Computed values

We ran MACE-MPA-0+D3(BJ) (machine-learned potential) on In3GaSe3S in P3m1 (-2% biaxial strain in the (0001) plane) and found that its strain energy is 7.239 meV per atom and its avg. in-plane stress (+ = tension) is -2.137 GPa.
When trigonal Mg2Zn4SSe5 in P3m1 is calculated with mBJ, the hole effective mass (harmonic mean over directions) is 0.645 mₑ.
When monoclinic Na2CdSnSe4 (sodium cadmium tin selenide) in C2/m is calculated with LDA, the mean atomic volume is 23.1 Å3/atom.
When a 2D form of ordered In0.5Ga0.5S (in the InGaSe2 lattice) is calculated with PBEsol, the average electron effective mass is 0.20 mₑ.